{"formula": "CsAgI2", "sg": "P4/nmm", "xc": "MS0", "formation enthalpy [eV per atom]": -1.04}
{"formula": "ordered Ba0.5Ca1.5BeN2", "sg": "Amm2", "xc": "LAK", "formation enthalpy [eV per atom]": -0.93}
{"formula": "RbPt2Se3", "sg": "R-3m", "xc": "r2SCAN+D3(BJ)", "formation enthalpy [eV per atom]": -0.73}
{"formula": "Sr2IrZn", "sg": "R3m", "xc": "optB86b-vdW", "formation enthalpy [eV per atom]": -0.30}